First-principles data

DFT-r2SCAN gives ordered Ba$_{0.5}$Sr$_{0.5}$HfO$_3$ in P4/mmm, No. 123 (uniaxial [110] strain of +2%) an a-axis length of 4.162 Å, a lattice parameter c of 8.244 Å, a crystal density of 7.886 g cm⁻³, a mean nearest-neighbour distance of 2.231 Å, a shortest bond length from Hf to its first coordination sphere of 2.034 Å and a maximum distance from Hf to its first-shell neighbors of 2.088 Å. DFT-PBEsol predicts that Pb$_2$CdS$_2$Se in P3m1, No. 156 has an a-axis length of 4.112 Å, a lattice parameter c of 10.04 Å, a crystal density of 7.571 g cm⁻³ and a mean nearest-neighbour distance of 2.854 Å. DFT-PBEsol gives Cs$_2$AgScCl$_6$ in P4/mmm, No. 123 (biaxially strained by +1.5% in the (001) plane) an a-axis length of 5.178 Å, a lattice parameter c of 10.78 Å, a crystal density of 3.628 g cm⁻³, a mean nearest-neighbour distance of 2.705 Å, a shortest bond length from Sc to its first coordination sphere of 2.389 Å and a maximum distance from Sc to its first-shell neighbors of 2.589 Å. rev-vdW-DF2 predicts that Ga3B3N4P2 in P3m1 has an a-axis length of 2.819 Å, a lattice parameter c of 20.79 Å, a crystal density of 4.174 g cm⁻³ and a mean nearest-neighbour distance of 1.879 Å. DFT-PBE gives YIn$_2$AlN$_4$ in I4/mmm, No. 139 an a-axis length of 4.732 Å, a lattice parameter c of 8.946 Å, a crystal density of 6.658 g cm⁻³, a mean nearest-neighbour distance of 2.162 Å, a shortest bond length from Y to its first coordination sphere of 2.366 Å and a maximum distance from Y to its first-shell neighbors of 2.478 Å. DFT-PBEsol gives CoFeN2 in P-4m2 (+0.8% biaxial strain in the (001) plane) an a-axis length of 2.981 Å, a lattice parameter c of 4.164 Å, a crystal density of 6.409 g cm⁻³, a mean nearest-neighbour distance of 1.811 Å, a shortest bond length from Fe to its first coordination sphere of 1.803 Å and a maximum distance from Fe to its first-shell neighbors of 1.803 Å. DFT-r2SCAN gives TaNbC2 in C2/m (-0.8% uniaxial strain along [001]) an a-axis length of 10.51 Å, a length of lattice vector b of 3.168 Å, a lattice parameter c of 5.441 Å, a crystal density of 11.09 g cm⁻³, a mean nearest-neighbour distance of 2.226 Å and a shortest bond length from Ta to its first coordination sphere of 2.222 Å. DFT-PBEsol predicts that Ti$_2$Ta$_2$Co$_5$Ni in P4mm, No. 99 (uniaxial [001] strain of -2%) has an a-axis length of 3.036 Å, a lattice parameter c of 13.71 Å, a crystal density of 10.66 g cm⁻³, a mean nearest-neighbour distance of 2.522 Å, a shortest bond length from Ni to its first coordination sphere of 2.464 Å and a maximum distance from Ni to its first-shell neighbors of 2.522 Å. DFT-PBEsol predicts that RuCo2NiSi8 in Cmmm has an a-axis length of 7.594 Å, a length of lattice vector b of 10.99 Å, a lattice parameter c of 3.785 Å, a crystal density of 5.283 g cm⁻³, a mean nearest-neighbour distance of 2.312 Å and a shortest bond length from Si to its first coordination sphere of 2.281 Å. DFT-PBE gives Mn$_2$PBr in R3m, No. 160 (under 2 GPa pressure) (remark: not the ground state) an a-axis length of 3.490 Å, a lattice parameter c of 22.77 Å, a crystal density of 4.577 g cm⁻³, a mean nearest-neighbour distance of 2.349 Å, a shortest bond length from P to its first coordination sphere of 2.261 Å and a maximum distance from P to its first-shell neighbors of 2.283 Å. DFT-PBEsol predicts that SrPbBiTaO$_6$ in Amm2, No. 38 (Amm2 configuration, 100% heteroatomic pairs) has an a-axis length of 16.27 Å, a length of lattice vector b of 6.237 Å, a lattice parameter c of 6.528 Å, a crystal density of 7.828 g cm⁻³ and a mean nearest-neighbour distance of 2.075 Å. DFT-PBEsol gives Ca$_2$GaSn in Amm2, No. 38 an a-axis length of 4.313 Å, a length of lattice vector b of 4.533 Å, a lattice parameter c of 11.27 Å, a crystal density of 4.048 g cm⁻³ and a mean nearest-neighbour distance of 2.968 Å. DFT-PBEsol predicts that ordered Ga$_{0.5}$In$_{0.5}$N in R$\bar{3}$m, No. 166 (biaxially strained by -3.6% in the (0001) plane) has an a-axis length of 3.025 Å, a lattice parameter c of 15.72 Å, a crystal density of 8.499 g cm⁻³, a mean nearest-neighbour distance of 2.146 Å, a shortest bond length from In to its first coordination sphere of 2.265 Å and a maximum distance from In to its first-shell neighbors of 2.265 Å. PBE+D3(BJ) gives Hf2ZrSSe5 in P3m1 (-0.8% biaxial strain in the (0001) plane) an a-axis length of 3.680 Å, a lattice parameter c of 18.10 Å, a crystal density of 6.847 g cm⁻³, a mean nearest-neighbour distance of 2.640 Å, a shortest bond length from S to its first coordination sphere of 2.550 Å and a maximum distance from S to its first-shell neighbors of 2.550 Å. DFT-PBE gives Ni2Co3TbGe in P6_3/mmc, no. 194 an a-axis length of 4.769 Å and a lattice parameter c of 19.16 Å. DFT-PBEsol predicts that Al$_4$NbRu$_5$ in P4/m, No. 83 has an a-axis length of 6.704 Å, a lattice parameter c of 3.039 Å, a crystal density of 8.587 g cm⁻³, a mean nearest-neighbour distance of 2.595 Å, a shortest bond length from Al to its first coordination sphere of 2.586 Å and a maximum distance from Al to its first-shell neighbors of 2.615 Å. DFT-r2SCAN gives In$_2$GeSiO$_7$ in Cm, No. 8 (biaxially strained by +3% in the (001) plane) an a-axis length of 6.857 Å, a length of lattice vector b of 9.009 Å, a lattice parameter c of 4.712 Å, a crystal density of 5.200 g cm⁻³, a mean nearest-neighbour distance of 1.764 Å and a shortest bond length from O to its first coordination sphere of 1.617 Å. DFT-r2SCAN gives W3Mo2 in C2/m (+0.8% biaxial strain in the (001) plane) an a-axis length of 10.09 Å, a length of lattice vector b of 3.190 Å, a lattice parameter c of 7.093 Å, a crystal density of 15.41 g cm⁻³, a mean nearest-neighbour distance of 2.741 Å and a shortest bond length from W to its first coordination sphere of 2.740 Å. PBE+U gives BaLuMn$_4$O$_7$ in Cc, No. 9 an a-axis length of 6.346 Å, a length of lattice vector b of 11.31 Å, a lattice parameter c of 10.51 Å and a lattice angle β of the conventional cell of 92.10 °. DFT-PBEsol predicts that ordered Mg$_{0.5}$Zn$_{0.5}$S$_{0.75}$Se$_{0.25}$ in P3m1, No. 156 has an a-axis length of 3.939 Å, a lattice parameter c of 12.90 Å, a crystal density of 3.396 g cm⁻³ and a mean nearest-neighbour distance of 2.375 Å. DFT-PBEsol predicts that ordered GaAs$_{0.5}$Sb$_{0.5}$ in P3m1, No. 156 has an a-axis length of 4.170 Å, a lattice parameter c of 20.39 Å, a crystal density of 5.451 g cm⁻³ and a mean nearest-neighbour distance of 2.510 Å. PBE+D3(BJ) predicts that SnReS$_3$Se in P3m1, No. 156 (biaxially strained by -1.5% in the (0001) plane) has an a-axis length of 3.394 Å, a lattice parameter c of 23.85 Å, a crystal density of 6.702 g cm⁻³, a mean nearest-neighbour distance of 2.506 Å, a shortest bond length from S to its first coordination sphere of 2.402 Å and a maximum distance from S to its first-shell neighbors of 2.571 Å. DFT-PBE gives Sm$_2$Ni$_9$Zn$_3$ in C222, No. 21 an a-axis length of 4.936 Å, a length of lattice vector b of 8.862 Å and a lattice parameter c of 8.847 Å. DFT-PBEsol gives YScTa2O8 in P2 (+1.5% biaxial strain in the (001) plane) an a-axis length of 5.035 Å, a length of lattice vector b of 5.735 Å, a lattice parameter c of 5.117 Å, a crystal density of 7.018 g cm⁻³, a mean nearest-neighbour distance of 1.970 Å and a shortest bond length from Sc to its first coordination sphere of 2.105 Å. DFT-r2SCAN gives tetragonal rutile VO$_2$ (biaxially strained by +0.5% in the (001) plane) (remark: doubtful) an a-axis length of 4.593 Å, a lattice parameter c of 2.762 Å, a crystal density of 4.728 g cm⁻³, a mean nearest-neighbour distance of 1.904 Å, a shortest bond length from O to its first coordination sphere of 1.904 Å and a maximum distance from O to its first-shell neighbors of 1.937 Å. Measurements on unstrained VO2 (P42/mnm) find a = 4.556, c = 2.86 Å (cell with a = b). Measurements on unstrained VO2 (rutile, P42/mnm) find a density of 4.67 g/cm³. DFT-PBEsol gives Fe$_9$PtSn$_2$ in Cmmm, No. 65 (uniaxial [100] strain of +3.6%) an a-axis length of 5.449 Å, a length of lattice vector b of 15.99 Å, a lattice parameter c of 3.601 Å, a crystal density of 9.898 g cm⁻³, a mean nearest-neighbour distance of 2.610 Å and a shortest bond length from Pt to its first coordination sphere of 2.588 Å. DFT-PBEsol gives a free-standing 2D crystal of ordered Cd$_{0.25}$Mg$_{0.75}$O an a-axis length of 4.060 Å, a length of lattice vector b of 7.776 Å, a mean nearest-neighbour distance of 1.992 Å and a vertical height h between the lowest and highest atoms of 1.103 Å. PBE+U predicts that ScV$_4$Cu$_3$O$_{12}$ in C2/m, No. 12 has an a-axis length of 10.40 Å, a length of lattice vector b of 7.388 Å, a lattice parameter c of 7.355 Å and a lattice angle β of the conventional cell of 134.5 °. DFT-PBE gives Zn3SSeTe in Cm (-0.8% uniaxial deformation along [010]) an a-axis length of 13.56 Å, a length of lattice vector b of 4.058 Å, a lattice parameter c of 5.784 Å, a crystal density of 5.016 g cm⁻³, a mean nearest-neighbour distance of 2.433 Å and a shortest bond length from Zn to its first coordination sphere of 2.362 Å. DFT-PBEsol predicts that Lu$_2$O$_3$ in Ia$\bar{3}$, No. 206 (remark: doubtful) has an a-axis length of 10.31 Å. Measurements on Lu2O3 (Ia-3) find a = 10.391 Å. DFT-PBE gives HfWSbP in Imm2, No. 44 (biaxially strained by -2.4% in the (001) plane) an a-axis length of 3.342 Å, a length of lattice vector b of 3.566 Å, a lattice parameter c of 12.40 Å, a crystal density of 11.57 g cm⁻³, a mean nearest-neighbour distance of 2.559 Å and a shortest bond length from Sb to its first coordination sphere of 2.738 Å. DFT-PBEsol predicts that ordered ZnS$_{0.8}$Te$_{0.2}$ in I$\bar{4}$m2, No. 119 (biaxially strained by +1% in the (001) plane) has an a-axis length of 3.943 Å, a lattice parameter c of 26.98 Å, a crystal density of 4.613 g cm⁻³, a mean nearest-neighbour distance of 2.369 Å, a shortest bond length from Te to its first coordination sphere of 2.571 Å and a maximum distance from Te to its first-shell neighbors of 2.571 Å.